DFT results

Task: estimate the revTPSS result for NiAs-type MoN (P63/mmc).
Answer: electronic DOS in a window of about ±0.2 eV centered on the Fermi energy 0.819 states/eV per atom

Q: What does r²SCAN give for MgRuP2 (R3m) (at 1 GPa)?
A: The electronic DOS in a window of about ±0.2 eV centered on the Fermi energy is 0.830 states/eV per atom and the average Fermi velocity is 3.480 10⁵ m/s.

Task: estimate the r²SCAN result for PbAlAu2Li4 (R3m, no. 160).
Answer: electronic DOS in a window of about ±0.2 eV centered on the Fermi energy 0.276 states/eV per atom

Task: estimate the PBEsol result for CoPtAsI (P3m1).
Answer: electronic DOS in a window of about ±0.2 eV centered on the Fermi energy 0.702 states/eV per atom, average Fermi velocity 2.550 10⁵ m/s and largest local spin magnetic moment μ_spin 0.002 Bohr magnetons

Task: estimate the PBE result for AlB2-type TaB2 (P6/mmm, no. 191).
Answer: electronic DOS in a window of about ±0.2 eV centered on the Fermi energy 0.339 states/eV per atom and average Fermi velocity 8.590 10⁵ m/s

Task: estimate the rev-vdW-DF2 result for MgN2 (I4/mmm, no. 139).
Answer: electronic DOS in a window of about ±0.2 eV centered on the Fermi energy 0.514 states/eV per atom and average Fermi velocity 4.235 10⁵ m/s

Task: estimate the PBEsol result for VMoN2 (P4/mmm, no. 123) (at 20 GPa) (remark: doubtful).
Answer: electronic DOS in a window of about ±0.2 eV centered on the Fermi energy 0.686 states/eV per atom

Q: What does PW91 give for AuS (Fm-3m, no. 225)?
A: The electronic DOS in a window of about ±0.2 eV centered on the Fermi energy is 0.481 states/eV per atom, the average Fermi velocity is 9.571 10⁵ m/s and the E − EWZ is -15.69 meV atom⁻¹.

Q: What does PBE+D3(BJ) give for rhombohedral Sb (remark: doubtful)?
A: The electronic DOS in a window of about ±0.2 eV centered on the Fermi energy is 0.079 states/eV per atom.

Task: estimate the r²SCAN result for TlCu2Se2 (I4/mmm, no. 139) (on the lattice of Cu2TlTe2).
Answer: electronic DOS in a window of about ±0.2 eV centered on the Fermi energy 0.518 states/eV per atom

Task: estimate the r2SCAN+rVV10 result for Ru4Mo (P-6m2, no. 187).
Answer: electronic DOS in a window of about ±0.2 eV centered on the Fermi energy 0.902 states/eV per atom

Task: estimate the PBEsol result for AlRh (C2/m).
Answer: electronic DOS in a window of about ±0.2 eV centered on the Fermi energy 0.508 states/eV per atom and average Fermi velocity 5.028 10⁵ m/s

Task: estimate the PBE result for VTi2HfSi4 (Pmm2, no. 25).
Answer: electronic DOS in a window of about ±0.2 eV centered on the Fermi energy 0.564 states/eV per atom

Q: What does r2SCAN+rVV10 give for L12 AlPt3 (-0.8% biaxial strain in the (001) plane)?
A: The electronic DOS in a window of about ±0.2 eV centered on the Fermi energy is 0.641 states/eV per atom and the average Fermi velocity is 4.000 10⁵ m/s.

Q: What does PBE give for AlZn3Pt3Ge (Amm2, no. 38) (on the lattice of Pt3Zn3AlSn)?
A: The electronic DOS in a window of about ±0.2 eV centered on the Fermi energy is 0.353 states/eV per atom.

Q: What does TPSS give for NiCoLa2 (R3m, no. 160) (at 6 GPa)?
A: The electronic DOS in a window of about ±0.2 eV centered on the Fermi energy is 1.187 states/eV per atom.

Q: What does PBE give for Nb2W2CN3 (Cmmm)?
A: The electronic DOS in a window of about ±0.2 eV centered on the Fermi energy is 0.514 states/eV per atom.

Q: What does revPBE give for Mn4WVTi2 (R-3m, no. 166)?
A: The electronic DOS in a window of about ±0.2 eV centered on the Fermi energy is 0.544 states/eV per atom, the spin polarisation of the electronic states near the Fermi level is -29.86 % and the largest local spin magnetic moment μ_spin is 0.282 Bohr magnetons.

Q: What does r²SCAN give for TaTiN2 (P3m1, no. 156)?
A: The electronic DOS in a window of about ±0.2 eV centered on the Fermi energy is 0.688 states/eV per atom and the average Fermi velocity is 2.776 10⁵ m/s.

Q: What does PBE give for ZnSiSb2 (P3m1) (+2.4% uniaxial strain along [0001])?
A: The electronic DOS in a window of about ±0.2 eV centered on the Fermi energy is 0.315 states/eV per atom, the elastic strain energy is 4.150 meV atom⁻¹ and the longitudinal stress in uniaxial tension (+) or compression (−) is 1.938 GPa.

Task: estimate the r2SCAN+SOC result for LaIn (Pm-3m, no. 221) (on the lattice of ThLa).
Answer: electronic DOS in a window of about ±0.2 eV centered on the Fermi energy 0.560 states/eV per atom and average Fermi velocity 4.230 10⁵ m/s

Task: estimate the r²SCAN result for NiPtZr2 (P4/mmm, no. 123).
Answer: electronic DOS in a window of about ±0.2 eV centered on the Fermi energy 1.038 states/eV per atom and average Fermi velocity 4.213 10⁵ m/s

Task: estimate the PBE result for GaFeMo (I4mm, no. 107) (+3.6% uniaxial strain along [001]) (remark: doubtful).
Answer: electronic DOS in a window of about ±0.2 eV centered on the Fermi energy 0.733 states/eV per atom and average Fermi velocity 3.011 10⁵ m/s

Task: estimate the PW91 result for Ca2Pb3Ga3 (P-4m2) (on the lattice of Ca2Pb3Si3).
Answer: electronic DOS in a window of about ±0.2 eV centered on the Fermi energy 0.404 states/eV per atom